Simulation summary

formula  space group  case  theory  remark  result
BaAgSF  P4/nmm  (100) surface, 12.6 Å film  AM05  doubtful: it includes the strain energy of another functional's geometry  E_surf 0.63 J/m2
TaV3Mo4  Pmmm  Ti_V defect (site 1 of 2), substitution level 1/12  OFR2  doubtful: it includes the strain energy of another functional's geometry  substitution energy E_sub 0.29 eV